First-principles data

Ca2Pb4Te3Se3 [Pmmm]
functional: r2SCAN
median optical transition energy: 3.228 eV

monoclinic SrPbCu4O6 [No. 12]
functional: r2SCAN
crystallographic density Dx: 6.626 g/cm³
average nearest-neighbor distance ⟨dNN⟩: 2.020 Å
cell length a: 7.849 Å
b lattice parameter: 7.125 Å
unit-cell edge length c: 6.105 Å
angle β between the conventional lattice vectors a and c: 108.8 °

tetragonal Pt3PdNi4(110) slab [No. 99], 7.6 Å film
functional: r2SCAN
remark: doubtful
work function: 5.10 eV

hexagonal Sc4C2SSe [No. 187]
functional: HSE06
remark: doubtful: it includes the strain energy of another functional's geometry
formation enthalpy: -1.46 eV per atom

tetragonal HfZrCu2Sn4 [No. 99]
functional: HSE06
D(E) averaged from about 0.4 eV below to about 0.4 eV above EF: 0.344 states/eV per atom

hexagonal ZrPdAs [No. 194], Zn substitutional on Pd, 1 in 12
functional: r2SCAN
cell length a: 4.200 Å
unit-cell edge length c: 13.99 Å
mean dopant–neighbour distance over the 3 closest atoms: 2.437 Å
relative change in mean atomic volume: -0.722 %

Mg2SeTe [R-3m], (11-20) surface, 8.0 Å film
functional: HISS
E_vac − E_CBM: 3.44 eV

monoclinic Sc2MnFeCGe2(010) slab [No. 8], 9.2 Å film
functional: BLYP
work function: 3.53 eV

AlBN2 [P-4m2], neutral B interstitial, 32-atom cell
functional: r2SCAN
maximum displacement of a host atom from its unrelaxed position: 0.819 Å

ZrNb2WN4 [P3m1]
functional: HSE06
D(E) averaged from about 0.2 eV below to about 0.2 eV above EF: 0.321 states/eV per atom

monoclinic La2Pd2Au3(001) slab [No. 12], 20.1 Å film
functional: SOGGA
D(E) averaged from about 0.2 eV below to about 0.2 eV above EF: 0.472 states/eV per atom

monoclinic CoRhSb4 [No. 7]
functional: PBEsol
cell volume per atom: 20.6 A^3/atom

tetragonal Sr2CoAuN [No. 123]
functional: r2SCAN
cell length a: 5.401 Å
unit-cell edge length c: 3.522 Å

monoclinic RuRh2Pt6 [No. 12]
functional: r2SCAN
cell length a: 8.707 Å
b lattice parameter: 3.893 Å
unit-cell edge length c: 8.247 Å
crystallographic density Dx: 18.51 g/cm³
average nearest-neighbor distance ⟨dNN⟩: 2.730 Å
angle β between the conventional lattice vectors a and c: 108.5 °

monoclinic Ba4SrAu(010) slab [No. 11], 4.2 Å film
functional: PBEsol
surface energy per unit area: 0.40 J/m^2

Be3Zn3SeTe5 [P3m1]
functional: r2SCAN
cell length a: 4.101 Å
unit-cell edge length c: 20.32 Å

cubic IrCo2Ga(110) slab [No. 216], 4.1 Å film
functional: r²SCAN+rVV10
D(E) averaged from about 0.2 eV below to about 0.2 eV above EF: 0.594 states/eV per atom
largest single-site spin moment (m_max): 2.170 μB

hexagonal CoAl3(0001) slab [No. 194], 11.2 Å film
functional: LDA
D(E) averaged from about 0.2 eV below to about 0.2 eV above EF: 0.591 states/eV per atom

monoclinic K2PbSn2Se4 [No. 12]
functional: r²SCAN+D3(BJ)
calculated band gap: 0.87 eV

P8Se11S [P1]
functional: HSE06+D3
calculated band gap: 2.81 eV

monoclinic La3FeAu [No. 12]
functional: PBEsol
D(E) averaged from about 0.2 eV below to about 0.2 eV above EF: 1.072 states/eV per atom
spin polarization P close to the Fermi level: -1.72 %
largest single-site spin moment (m_max): 0.789 μB

rhombohedral Ti8C5 [No. 166], Ge substitutional on C (site 3 of 3), 1 in 10
functional: r2SCAN
substitution energy E_sub: 4.28 eV

monoclinic PdCo3SiGe3(010) slab [No. 8], 8.9 Å film
functional: SevenNet-l3i5 (machine-learned potential)
remark: doubtful: the cell's symmetry or starting geometry may have kept it from a lower structure
surface energy per unit area: 1.20 J/m^2

cubic SrSnF6(001) slab [No. 225], 13.1 Å film
functional: r2SCAN
ionization potential (IP): 9.39 eV

orthorhombic Hf5IrGa2 [No. 69], neutral Hf vacancy (6-fold site), 32-atom cell
functional: SOGGA
D(E) averaged from about 0.4 eV below to about 0.4 eV above EF: 0.931 states/eV per atom

monoclinic PtSSe [No. 8], two-dimensional structure, 1 layer
functional: HISS
remark: doubtful: this k-mesh is coarse for a metal
E_vac − E_CBM: 4.65 eV

rhombohedral Sc4Co2Cu(0001) slab [No. 166], 21.1 Å film
functional: r²SCAN+rVV10
D(E) averaged from about 0.2 eV below to about 0.2 eV above EF: 0.701 states/eV per atom

rhombohedral SrAg2Zn(11-20) slab [No. 166], 9.1 Å film
functional: r²SCAN+SOC
D(E) averaged from about 0.2 eV below to about 0.2 eV above EF: 0.365 states/eV per atom

tetragonal Rh3BSn(100) slab [No. 140], 5.7 Å film
functional: r2SCAN
average nearest-neighbor distance ⟨dNN⟩: 2.118 Å
geometric slab thickness excluding atomic radii: 4.702 Å
smallest interatomic separation: 1.919 Å

rhombohedral Ag6Cu(10-11) slab [No. 148], 14.2 Å film
functional: r2SCAN
D(E) averaged from about 0.2 eV below to about 0.2 eV above EF: 0.291 states/eV per atom

cubic Fe3As [No. 221]
functional: HSE06
magnetization M: 2.20 μ_B/atom

La2PtGa [P21/m], (010) surface, 8.6 Å film
functional: HSE06
work function: 3.09 eV